Compound & Space group & Case & Theory & Remark & Result \\
\hline
Si$_{0.5}$Ge$_{0.5}$(100)(2×1) with one Cl per dimer atom & - & etch step (*Ge)(*Si)SiCl2 + HCl(g) → (*Si)SiCl3 + *GeH (HCl breaking the Si-Ge back bond; once the site has reacted with 1 HCl), 1.22 nm² surface cell & r²SCAN+rVV10 & not checked against measurements; includes the strain of a crowded layer; one random arrangement of the alloy; other bonds change too & ΔE from the separated reactants to the product 0.68 eV \\
Al$_3$Ir & P6$_3$/mmc & Al randomly substituted for Ir, 6.2 defects per 100 lattice sites, i.e. 25% of the Ir sublattice & DFT (PBEsol) & the perfect host distorts too; the lattice partly rebuilt itself on relaxing; a cell changed shape, which a film might not allow & Fermi-level DOS per atom 0.29 states/(eV atom) \\
wurtzite GaN with Si on 6.25% of the cation sites and compensating vacancies on 2.08% of the cation sites & - & stress-free, one quasi-random Ga44Si3N48 cell & HSE06 hybrid DFT & the same calculation in r2SCAN+rVV10 missed its lab check & electronic dielectric constant in the basal plane 5.00; high-frequency relative permittivity ε$_∞$ along c 5.14 \\
TiN(223) & Fm$\bar{3}$m & off-axis (111) (N termination), non-reconstructed, step termination of second-lowest PBEsol energy at midpoint μ, min. coordination 3 at Ti, nitrogen deficiency of 1.3 atoms/period after accounting for bulk and terraces & r²SCAN+rVV10 on rescaled PBEsol geometries & not checked against measurements; a single point with large forces left, so relaxing it would change the energy; run without spin, though a magnetic state lies lower & surface energy σ (chemical potentials midway between the pure elements' limits) 3.35 J m⁻² \\
clean cobalt (0001) surface & - & HfCl4 adsorbed, at a gas pressure of 10 Pa, in a 0.84 nm² simulation cell & transition-state theory on rev-vdW-DF2//r²SCAN+rVV10 & this method missed its lab check on desorption & log₁₀ of the equilibrium fractional surface coverage of the undissociated molecule at 250 °C, reactions excluded 0.0 \\
the reaction H2* → 2 H* on Mo(321) precovered with 10.8 F per nm² & - & 1.11 nm² cell & optB88-vdW//rev-vdW-DF2 & the same calculation in rev-vdW-DF2 missed its lab check on clean surfaces' barriers & barrier height from the adsorbed reactant to the transition state 0.53 eV; E$_a$,rev (from separately adsorbed products) 0.85 eV; transition-state energy referenced to the vapour-phase reactant 0.43 eV \\
CuAl$_2$ & I4/mcm & bound B–vacancy pair, with the vacancy on the Cu site,, B coordination: 2 Cu + 8 Al, vacancy E$_f$ included, reference states: α-B (rhombohedral) and pure Cu & r2SCAN meta-GGA & not checked against measurements & E$_{sol}$ (no ZPE) 1.62 eV \\
amorphous multicomponent oxide with In, Ga and Zn cations in a mole ratio of 1:1:2 & - & O atom (neighbours Zn at 1.90 Å (which has 4 O), Zn at 2.17 Å (5 O), In at 2.20 Å (4 O), In at 2.34 Å (6 O); 2.48 Å from the defect) at interstitial H (charge -1; as H on metal; nearest metals Zn at 1.8 Å, In at 1.9 Å, Zn at 2.9 Å, Ga at 3.0 Å and Zn at 3.2 Å) & LAK on r²SCAN geometries & such values missed their lab check; a learned potential made the glass; usually not the lowest form at this charge & C_Q(¹⁷O) 2.86 MHz; quadrupolar asymmetry parameter η$_Q$ 0.18 \\
amorphous SiO$_2$ with 4.1 OH groups/nm² & - & C atom (in C5H13O2Si; bonded to 3 H and C) of the adsorbed product of the step O-H* + Si(nPr)(OMe)3 → O-Si(nPr)(OMe)2* + MeOH, θ = 0.69 nm⁻² & r²SCAN ΔSCF on r²SCAN+rVV10 geometries & its lab check passed, but had no case like this; one small patch, and a learned potential made the glass; the surface is metastable, as it has a lower form; the product may have lower forms & E$_B$(C 1s) (adsorbate-free surface E$_{vac}$ = 0, calibrated to one experimental line) 290.69 eV \\
gas-phase reaction Mg(SH)2 → Mg(SH) + SH & - & - & r²SCAN-D4//PBE0-D3(BJ) & not checked against measurements & bond dissociation energy at 298 K (as an enthalpy) 336.7 kJ/mol \\
gas-phase reaction MoCl4(OiPr) → MoCl3(OiPr) + Cl & - & - & CCSD(T)//PBE0-D3(BJ) & - & bond dissociation energy at 298 K (as an enthalpy) 232.8 kJ/mol \\
Al3Ta & I4/mmm & interstitial Ta, D022 structure & PBEsol + dilute-defect thermodynamics & not checked against measurements; a host atom left its site as it relaxed; may not be converged with the cell's size & effective defect formation energy in the stoichiometric compound at low temperature 5.33 eV \\
gas-phase reaction W(OiPr)6 → WH(OiPr)5 + Me2CO & - & - & ωB97M(2)//PBE0-D3(BJ) & not checked against measurements & one-step enthalpic barrier at 298 K 216.4 kJ/mol \\
free-standing (100) film of 2 cation layers cut from body-centred tetragonal (P42/mnm) ZnO & - & hkl relative to a 5.5 Å × 5.5 Å × 3.3 Å cell, unpassivated & PBEsol on r²SCAN+rVV10 geometries & not checked against measurements & surface energy σ (mean of both faces) 0.62 J m⁻²; total energy with respect to the bulk wurtzite structure (space group P63mc) 406.5 meV per cation; energy of the crystal that it was cut from relative to the bulk wurtzite (P63mc) phase 61.9 meV per cation; size of the vacuum-level shift from one face to the other 0.00 eV \\
AlH(CH$_3$)$_2$ adsorbate on the Al/Ni-terminated NiAl(110) facet & - & - & r²SCAN+rVV10//rev-vdW-DF2 & the same calculation in rev-vdW-DF2 missed its lab check on binding energies & adsorption free energy in the harmonic approximation at 200 °C and 10 Pa -0.80 eV; adsorption free energy in the harmonic approximation at 300 °C and 10 Pa -0.55 eV; adsorption free energy in the harmonic approximation at 400 °C and 10 Pa -0.29 eV \\
aqueous-phase conversion of [Ru(H$_2$O)$_6$]³⁺ to [Ru(C$_2$O$_4$)(H$_2$O)$_4$]⁺ by uptake of C$_2$O$_4$²⁻ and loss of 2 H$_2$O & - & ligand, in any protonation state: oxalate & ωB97M-V/SMD//B3LYP-D4 with 12 explicit outer waters & this method missed its lab check; the method's mean absolute error on like measurements is 1.8 log units & binding constant expressed as log10 K at 25 °C 12.3; standard Gibbs free energy of reaction at 25 °C -70.4 kJ/mol \\
(Ga2Al)≡N• dangling bond near the Si$_3$N$_4$/polar Al$_{0.25}$Ga$_{0.75}$N interfaces & - & 1.0 Å deep in Al$_{0.25}$Ga$_{0.75}$N, interface 2, N-face (000$\bar{1}$) Al$_{0.25}$Ga$_{0.75}$N/Si$_3$N$_4$ & HSE06 hybrid DFT & one site in one model; this method missed its lab check & isotropic N-14 hyperfine coupling constant of the atom with the largest spin density, charge state 0 32.4 MHz \\
Sc(CH$_3$)Br$_2$* + H* -> ScBr$_2$* + CH$_4$* on Al/Sc-terminated Al$_3$Sc (111) & - & - & RPBE//rev-vdW-DF2 & the saddle is only one stage's, and another may be higher; DFT didn't follow the whole path & energy barrier measured from the isolated adsorbed reactants 0.74 eV \\
tetragonal PbZr$_{0.5}$Ti$_{0.5}$O$_3$(001) film (space group P4mm) between two short-circuited SrO-terminated SrIrO$_3$(001) electrodes & - & 17 cation planes thick, ending in (Zr,Ti)O2, ordered alloy, cubic perovskite SrIrO3 strained to fit the film, abrupt single-domain model & TASK on r²SCAN+rVV10 geometries & not checked against measurements; sensitive to spin; a band edge is near the Fermi level in r2SCAN+rVV10, so carriers may spill into the film & through-thickness electric field in the film (positive along P, negative against it) -7.2 MV/cm \\
interstitial Cl in amorphous Ga-Zn oxide (Ga:Zn = 1:2) & - & at a site where it rests at charge -1 as a chloride ion, with Cl bonded to Zn at 2.27 Å, Fermi level at the conduction band minimum, against ½Cl2 & HISS & a learned potential made the glass; not checked against measurements; one site in one model & ΔE$_f$ (charge -1) -2.33 eV \\
gas-phase dissociation AlMeEt⁺ → AlEt + CH3⁺ & - & - & ωB97M-V//ωB97X-D3(BJ) & not checked against measurements & E$_{diss}$ at 0 K 5.61 eV \\
amorphous In-Zn mixed oxide with a molar In-to-Zn ratio of 1:5 & - & Zn atom (bonded to 4 O at 1.89 to 2.04 Å), defect-free, melt-quenched sample 2 & r2SCAN meta-GGA & such values missed their lab check; a learned potential made the glass & zinc-67 quadrupolar coupling C_Q -20.2 MHz; quadrupolar asymmetry parameter η$_Q$ 0.85 \\
beta-Si$_3$N$_4$ & P6$_3$/m & tantalum-for-silicon substitution (Ta$_{Si}$), q = +1, w/o free-carrier scattering, directional avg. & HSE06 (partly with r²SCAN force constants) + T-matrix and Boltzmann transport & the same calculation in r2SCAN missed its lab check on dopants that give free carriers; the defect's scattering is probably a little low; rough, as it's largely extrapolated to long waves; this method makes the pure crystal's conductivity far too high & κ$_{lat}$(300 K) at a defect concentration of 1×10²¹ cm⁻³ 17.6 W/(m·K) \\
surface-bound SiClI$_3$ on silicon-terminated Mo$_3$Si(110) & - & - & detailed balance with unit sticking on rev-vdW-DF2 & this method missed its lab check on binding energies; some starts fell apart, so it may be short-lived & log10 of the desorption rate constant in s⁻¹ at 200 °C -7.8; log10 of the desorption rate constant in s⁻¹ at 300 °C -3.5; log10 of the desorption rate constant in s⁻¹ at 400 °C -0.5 \\